| Crystal | Case | Method | Remark | Energy of the heaped or upright form less the flat-lying form [eV] |
|---|---|---|---|---|
| Sb_6 on clean distorted-cubic TaN(100) | unreacted with the surface | r²SCAN+rVV10 | this method missed its lab check; the slab's magnetism may be an artefact; a soft, vacancy-free slab, unlike the real crystal | 1.00 |